First-principles data

crystal  case  functional  remark  result
gaseous BMe(NMe2)2  name: bis(dimethylamino)(methyl)borane  binary-encounter-Bethe (BEB) theory on G0W0 levels//ωB97X-D3(BJ)  not checked against measurements  total electron-impact ionization cross section at 8 eV 0.00134 Å²; total electron-impact ionization cross section at 10 eV 0.433 Å²; total electron-impact ionization cross section at 12 eV 1.10 Å²; total electron-impact ionization cross section at 15 eV 3.08 Å²; total electron-impact ionization cross section at 20 eV 8.06 Å²; total electron-impact ionization cross section at 30 eV 15.4 Å²
gaseous Ni(NH2)  name: amidonickel  binary-encounter-Bethe (BEB) theory on G0W0 levels//ωB97X-D3(BJ)  not checked against measurements  total electron-impact ionization cross section at 8 eV 0.0196 Å²; total electron-impact ionization cross section at 10 eV 0.465 Å²; total electron-impact ionization cross section at 12 eV 1.09 Å²; total electron-impact ionization cross section at 15 eV 2.03 Å²; total electron-impact ionization cross section at 20 eV 3.48 Å²; total electron-impact ionization cross section at 30 eV 5.40 Å²
gaseous Fe(CO)3(NMe3)  name: tricarbonyl(trimethylamine)iron  binary-encounter-Bethe (BEB) theory on G0W0 levels//ωB97X-D3(BJ)  not checked against measurements  total electron-impact ionization cross section at 8 eV 0.268 Å²; total electron-impact ionization cross section at 10 eV 0.976 Å²; total electron-impact ionization cross section at 12 eV 1.70 Å²; total electron-impact ionization cross section at 15 eV 3.03 Å²; total electron-impact ionization cross section at 20 eV 7.77 Å²; total electron-impact ionization cross section at 30 eV 15.4 Å²
gaseous Ni(NMe2)  name: (dimethylamido)nickel  binary-encounter-Bethe (BEB) theory on G0W0 levels//ωB97X-D3(BJ)  not checked against measurements  total electron-impact ionization cross section at 8 eV 0.113 Å²; total electron-impact ionization cross section at 10 eV 0.775 Å²; total electron-impact ionization cross section at 12 eV 1.53 Å²; total electron-impact ionization cross section at 15 eV 2.94 Å²; total electron-impact ionization cross section at 20 eV 5.70 Å²; total electron-impact ionization cross section at 30 eV 9.57 Å²
gaseous WCl(NH2)  name: amidochlorotungsten  binary-encounter-Bethe (BEB) theory on G0W0 levels//ωB97X-D3(BJ)  not checked against measurements; a ground state's spin is unsure  total electron-impact ionization cross section at 8 eV 0.0261 Å²; total electron-impact ionization cross section at 10 eV 0.602 Å²; total electron-impact ionization cross section at 12 eV 1.55 Å²; total electron-impact ionization cross section at 15 eV 3.64 Å²; total electron-impact ionization cross section at 20 eV 6.64 Å²; total electron-impact ionization cross section at 30 eV 10.2 Å²
gaseous Rh(acac)(CO)  name: (acetylacetonato)(carbonyl)rhodium  binary-encounter-Bethe (BEB) theory on Hartree-Fock orbitals with an ωB97M-V threshold  not checked against measurements  total electron-impact ionization cross section at 8 eV 0.0442 Å²; total electron-impact ionization cross section at 10 eV 0.482 Å²
gaseous Te(NH2)(NEt2)  name: amido(diethylamido)tellurium  binary-encounter-Bethe (BEB) theory on Hartree-Fock orbitals with an ωB97M-V threshold  not checked against measurements  total electron-impact ionization cross section at 8 eV 0.0266 Å²; total electron-impact ionization cross section at 10 eV 0.781 Å²; total electron-impact ionization cross section at 12 eV 1.76 Å²; total electron-impact ionization cross section at 15 eV 3.76 Å²; total electron-impact ionization cross section at 20 eV 8.01 Å²; total electron-impact ionization cross section at 30 eV 14.2 Å²
gaseous Mo(NtBu)(NH2)  name: amido(tert-butylimido)molybdenum  binary-encounter-Bethe (BEB) theory on G0W0 levels//ωB97X-D3(BJ)  not checked against measurements  total electron-impact ionization cross section at 8 eV 0.0989 Å²; total electron-impact ionization cross section at 10 eV 0.901 Å²; total electron-impact ionization cross section at 12 eV 2.22 Å²; total electron-impact ionization cross section at 15 eV 5.00 Å²; total electron-impact ionization cross section at 20 eV 10.2 Å²; total electron-impact ionization cross section at 30 eV 17.2 Å²
gaseous Zr(SH)  name: (sulfanyl)zirconium  binary-encounter-Bethe (BEB) theory on G0W0 levels//ωB97X-D3(BJ)  not checked against measurements; a ground state's spin is unsure  total electron-impact ionization cross section at 8 eV 0.774 Å²; total electron-impact ionization cross section at 10 eV 2.08 Å²; total electron-impact ionization cross section at 12 eV 3.78 Å²; total electron-impact ionization cross section at 15 eV 5.96 Å²; total electron-impact ionization cross section at 20 eV 8.52 Å²; total electron-impact ionization cross section at 30 eV 11.1 Å²
gaseous TiCl(NMe2)  name: chloro(dimethylamido)titanium  binary-encounter-Bethe (BEB) theory on G0W0 levels//ωB97X-D3(BJ)  not checked against measurements  total electron-impact ionization cross section at 8 eV 0.116 Å²; total electron-impact ionization cross section at 10 eV 0.588 Å²; total electron-impact ionization cross section at 12 eV 1.48 Å²; total electron-impact ionization cross section at 15 eV 3.56 Å²; total electron-impact ionization cross section at 20 eV 7.16 Å²; total electron-impact ionization cross section at 30 eV 12.1 Å²
gaseous V(NMe2)2  name: bis(dimethylamido)vanadium  binary-encounter-Bethe (BEB) theory on G0W0 levels//ωB97X-D3(BJ)  not checked against measurements  total electron-impact ionization cross section at 8 eV 0.240 Å²; total electron-impact ionization cross section at 10 eV 1.29 Å²; total electron-impact ionization cross section at 12 eV 2.50 Å²; total electron-impact ionization cross section at 15 eV 4.71 Å²; total electron-impact ionization cross section at 20 eV 9.50 Å²; total electron-impact ionization cross section at 30 eV 16.2 Å²
gaseous MoCp(OH)2  name: (cyclopentadienyl)dihydroxomolybdenum  binary-encounter-Bethe (BEB) theory on G0W0 levels//ωB97X-D3(BJ)  not checked against measurements; a ground state's spin is unsure  total electron-impact ionization cross section at 8 eV 0.560 Å²; total electron-impact ionization cross section at 10 eV 1.40 Å²; total electron-impact ionization cross section at 12 eV 2.69 Å²; total electron-impact ionization cross section at 15 eV 5.26 Å²; total electron-impact ionization cross section at 20 eV 9.88 Å²; total electron-impact ionization cross section at 30 eV 16.4 Å²
gaseous CoCp(C4H6)  name: (butadiene)(cyclopentadienyl)cobalt  binary-encounter-Bethe (BEB) theory on G0W0 levels//ωB97X-D3(BJ)  not checked against measurements  total electron-impact ionization cross section at 8 eV 0.131 Å²; total electron-impact ionization cross section at 10 eV 1.00 Å²; total electron-impact ionization cross section at 12 eV 2.20 Å²; total electron-impact ionization cross section at 15 eV 4.81 Å²; total electron-impact ionization cross section at 20 eV 10.1 Å²; total electron-impact ionization cross section at 30 eV 18.0 Å²
gaseous HfMe(NMe2)2  name: bis(dimethylamido)(methyl)hafnium  binary-encounter-Bethe (BEB) theory on G0W0 levels//ωB97X-D3(BJ)  not checked against measurements  total electron-impact ionization cross section at 8 eV 0.643 Å²; total electron-impact ionization cross section at 10 eV 1.78 Å²; total electron-impact ionization cross section at 12 eV 3.28 Å²; total electron-impact ionization cross section at 15 eV 6.14 Å²; total electron-impact ionization cross section at 20 eV 12.0 Å²; total electron-impact ionization cross section at 30 eV 19.9 Å²
gaseous Ru(chd)(CO)2  name: dicarbonyl(1,3-cyclohexadiene)ruthenium  binary-encounter-Bethe (BEB) theory on G0W0 levels//ωB97X-D3(BJ)  not checked against measurements  total electron-impact ionization cross section at 8 eV 0.00795 Å²; total electron-impact ionization cross section at 10 eV 0.942 Å²; total electron-impact ionization cross section at 12 eV 2.35 Å²; total electron-impact ionization cross section at 15 eV 5.13 Å²; total electron-impact ionization cross section at 20 eV 11.0 Å²; total electron-impact ionization cross section at 30 eV 19.6 Å²
gaseous FeCpEt(CO)  name: carbonyl(cyclopentadienyl)(ethyl)iron  binary-encounter-Bethe (BEB) theory on Hartree-Fock orbitals with an ωB97M-V threshold  not checked against measurements; a ground state's spin is unsure  total electron-impact ionization cross section at 8 eV 0.108 Å²; total electron-impact ionization cross section at 10 eV 0.664 Å²; total electron-impact ionization cross section at 12 eV 1.68 Å²
gaseous Mg(tBu)2  name: bis(tert-butyl)magnesium  binary-encounter-Bethe (BEB) theory on G0W0 levels//ωB97X-D3(BJ)  not checked against measurements  total electron-impact ionization cross section at 8 eV 0.115 Å²; total electron-impact ionization cross section at 10 eV 0.899 Å²; total electron-impact ionization cross section at 12 eV 2.02 Å²; total electron-impact ionization cross section at 15 eV 5.08 Å²; total electron-impact ionization cross section at 20 eV 11.7 Å²; total electron-impact ionization cross section at 30 eV 20.6 Å²
gaseous BH(OtBu)  name: (tert-butoxo)hydridoboron  binary-encounter-Bethe (BEB) theory on G0W0 levels//ωB97X-D3(BJ)  not checked against measurements  total electron-impact ionization cross section at 8 eV 0.0393 Å²; total electron-impact ionization cross section at 10 eV 0.304 Å²; total electron-impact ionization cross section at 12 eV 0.568 Å²; total electron-impact ionization cross section at 15 eV 1.73 Å²; total electron-impact ionization cross section at 20 eV 5.07 Å²; total electron-impact ionization cross section at 30 eV 10.1 Å²
gaseous Ti(NEtMe)3  name: tris(ethylmethylamido)titanium  binary-encounter-Bethe (BEB) theory on Hartree-Fock orbitals with an ωB97M-V threshold  not checked against measurements  total electron-impact ionization cross section at 8 eV 0.226 Å²; total electron-impact ionization cross section at 10 eV 0.859 Å²; total electron-impact ionization cross section at 12 eV 1.94 Å²
gaseous ScH  name: scandium monohydride  binary-encounter-Bethe (BEB) theory on G0W0 levels//ωB97X-D3(BJ)  not checked against measurements; a ground state's spin is unsure; spin-contaminated  total electron-impact ionization cross section at 8 eV 0.714 Å²; total electron-impact ionization cross section at 10 eV 1.47 Å²; total electron-impact ionization cross section at 12 eV 2.40 Å²; total electron-impact ionization cross section at 15 eV 3.51 Å²; total electron-impact ionization cross section at 20 eV 4.71 Å²; total electron-impact ionization cross section at 30 eV 5.77 Å²
gaseous Ti(NMe2)(OH)2  name: (dimethylamido)dihydroxotitanium  binary-encounter-Bethe (BEB) theory on G0W0 levels//ωB97X-D3(BJ)  not checked against measurements  total electron-impact ionization cross section at 8 eV 0.0756 Å²; total electron-impact ionization cross section at 10 eV 0.477 Å²; total electron-impact ionization cross section at 12 eV 1.08 Å²; total electron-impact ionization cross section at 15 eV 2.87 Å²; total electron-impact ionization cross section at 20 eV 6.49 Å²; total electron-impact ionization cross section at 30 eV 11.6 Å²
gaseous MoCp  name: (cyclopentadienyl)molybdenum  binary-encounter-Bethe (BEB) theory on G0W0 levels//ωB97X-D3(BJ)  not checked against measurements  total electron-impact ionization cross section at 8 eV 0.666 Å²; total electron-impact ionization cross section at 10 eV 2.16 Å²; total electron-impact ionization cross section at 12 eV 3.84 Å²; total electron-impact ionization cross section at 15 eV 6.49 Å²; total electron-impact ionization cross section at 20 eV 10.6 Å²; total electron-impact ionization cross section at 30 eV 15.9 Å²
gaseous TaCl2(OMe)  name: dichloro(methoxo)tantalum  binary-encounter-Bethe (BEB) theory on G0W0 levels//ωB97X-D3(BJ)  not checked against measurements; spin-contaminated  total electron-impact ionization cross section at 8 eV 0.409 Å²; total electron-impact ionization cross section at 10 eV 1.08 Å²; total electron-impact ionization cross section at 12 eV 1.65 Å²; total electron-impact ionization cross section at 15 eV 3.81 Å²; total electron-impact ionization cross section at 20 eV 7.61 Å²; total electron-impact ionization cross section at 30 eV 12.6 Å²
gaseous Mo(CO)(PH3)  name: carbonyl(phosphine)molybdenum  binary-encounter-Bethe (BEB) theory on G0W0 levels//ωB97X-D3(BJ)  not checked against measurements; a ground state's spin is unsure  total electron-impact ionization cross section at 8 eV 0.909 Å²; total electron-impact ionization cross section at 10 eV 2.45 Å²; total electron-impact ionization cross section at 12 eV 3.82 Å²; total electron-impact ionization cross section at 15 eV 6.09 Å²; total electron-impact ionization cross section at 20 eV 9.69 Å²; total electron-impact ionization cross section at 30 eV 14.0 Å²
gaseous Rh(acac)(C4H6)  name: (acetylacetonato)(butadiene)rhodium  binary-encounter-Bethe (BEB) theory on Hartree-Fock orbitals with an ωB97M-V threshold  not checked against measurements  total electron-impact ionization cross section at 8 eV 0.0844 Å²
gaseous MoCp(NH2)  name: amido(cyclopentadienyl)molybdenum  binary-encounter-Bethe (BEB) theory on G0W0 levels//ωB97X-D3(BJ)  not checked against measurements  total electron-impact ionization cross section at 8 eV 0.827 Å²; total electron-impact ionization cross section at 10 eV 2.18 Å²; total electron-impact ionization cross section at 12 eV 3.95 Å²; total electron-impact ionization cross section at 15 eV 6.81 Å²; total electron-impact ionization cross section at 20 eV 11.5 Å²; total electron-impact ionization cross section at 30 eV 17.7 Å²
gaseous SrMe2  name: dimethylstrontium  binary-encounter-Bethe (BEB) theory on G0W0 levels//ωB97X-D3(BJ)  not checked against measurements  total electron-impact ionization cross section at 8 eV 0.349 Å²; total electron-impact ionization cross section at 10 eV 1.61 Å²; total electron-impact ionization cross section at 12 eV 2.73 Å²; total electron-impact ionization cross section at 15 eV 5.18 Å²; total electron-impact ionization cross section at 20 eV 8.17 Å²; total electron-impact ionization cross section at 30 eV 11.6 Å²
gaseous AlH(NEtMe)  name: (ethylmethylamido)hydridoaluminium  binary-encounter-Bethe (BEB) theory on G0W0 levels//ωB97X-D3(BJ)  not checked against measurements  total electron-impact ionization cross section at 8 eV 0.0601 Å²; total electron-impact ionization cross section at 10 eV 0.685 Å²; total electron-impact ionization cross section at 12 eV 1.43 Å²; total electron-impact ionization cross section at 15 eV 3.19 Å²; total electron-impact ionization cross section at 20 eV 6.72 Å²; total electron-impact ionization cross section at 30 eV 11.5 Å²
gaseous In(allyl)Me  name: (allyl)(methyl)indium  binary-encounter-Bethe (BEB) theory on G0W0 levels//ωB97X-D3(BJ)  not checked against measurements  total electron-impact ionization cross section at 8 eV 0.213 Å²; total electron-impact ionization cross section at 10 eV 0.925 Å²; total electron-impact ionization cross section at 12 eV 1.84 Å²; total electron-impact ionization cross section at 15 eV 3.78 Å²; total electron-impact ionization cross section at 20 eV 7.37 Å²; total electron-impact ionization cross section at 30 eV 12.3 Å²
gaseous LaCp2(SiH3)  name: bis(cyclopentadienyl)(silyl)lanthanum  binary-encounter-Bethe (BEB) theory on Hartree-Fock orbitals with an ωB97M-V threshold  not checked against measurements  total electron-impact ionization cross section at 8 eV 0.268 Å²; total electron-impact ionization cross section at 10 eV 1.94 Å²; total electron-impact ionization cross section at 12 eV 4.31 Å²; total electron-impact ionization cross section at 15 eV 8.07 Å²; total electron-impact ionization cross section at 20 eV 14.8 Å²; total electron-impact ionization cross section at 30 eV 24.0 Å²
gaseous Ni(dmae)2  name: bis(2-dimethylaminoethoxo)nickel  binary-encounter-Bethe (BEB) theory on G0W0 levels//ωB97X-D3(BJ)  not checked against measurements  total electron-impact ionization cross section at 8 eV 0.117 Å²; total electron-impact ionization cross section at 10 eV 0.897 Å²; total electron-impact ionization cross section at 12 eV 2.26 Å²; total electron-impact ionization cross section at 15 eV 5.45 Å²; total electron-impact ionization cross section at 20 eV 12.8 Å²; total electron-impact ionization cross section at 30 eV 23.9 Å²